Calculated properties

formula  symmetry  theory  result
SrNpO2(SeO3)2  P-1, no. 2  r2SCAN meta-GGA  m_e* 23.00 m_0
PaOBr  C2/m, no. 12  r2SCAN+rVV10  n(Br 4p) per atom summed over filled states 5.2; bromine 4p band centre (filled states only, valence band top at zero) -4.81 eV
NiPd4In  C2/m, no. 12  r2SCAN meta-GGA  log-log slope of magnetic moment versus volume 1.86; incompressibility K 162 GPa
NbIrSi  Pnma, no. 62  r2SCAN meta-GGA  reflectivity for light of wavelength 450 nm 52 %; reflectivity for light of wavelength 550 nm 54 %; reflectivity for light of wavelength 633 nm 55 %; reflectivity for light of wavelength 650 nm 56 %